Simulation summary

## AgGaAl6 (#166)
PBEsol results
room-temperature resistivity: 6.4 micro-ohm cm

## PtAg (#194)
PBEsol results
room-temperature resistivity: 4.2 micro-ohm cm

## Mg2OsSi (#194)
PBEsol results
room-temperature resistivity: 28.4 micro-ohm cm

## Y4P3Se (#221)
r2SCAN results
room-temperature resistivity: 17.7 micro-ohm cm

## LaZn2Al2 (#139)
PBEsol results
room-temperature resistivity: 14.1 micro-ohm cm

## LaCu2Si2 (#139)
PBEsol results
room-temperature resistivity: 12.2 micro-ohm cm

## SrNi2Ge (#166)
PBEsol results
room-temperature resistivity: 11.1 micro-ohm cm

## Cu5Al (#189)
PBEsol results
room-temperature resistivity: 3.5 micro-ohm cm

## MgZnGe (#216)
r2SCAN results
room-temperature resistivity: 20.1 micro-ohm cm

## CrB-type NbB (Cmcm)
PBEsol results
room-temperature resistivity: 8.9 micro-ohm cm
experiment: resistivity 65 μΩ cm (approximate)

## Rh3ZnAl2 (#164)
r2SCAN results
room-temperature resistivity: 3.3 micro-ohm cm

## Sc3CoC4 (#71)
PBEsol results
room-temperature resistivity: 41.0 micro-ohm cm

## Heusler LiAg2In (#225)
PBEsol results
room-temperature resistivity: 7.1 micro-ohm cm

## ScAl2Si2 (P-3m1)
PBEsol results
room-temperature resistivity: 15.4 micro-ohm cm

## ScPd3H (#221)
r2SCAN results
room-temperature resistivity: 29.8 micro-ohm cm

## SrPd2Ag3 (#38)
r2SCAN results
room-temperature resistivity: 7.0 micro-ohm cm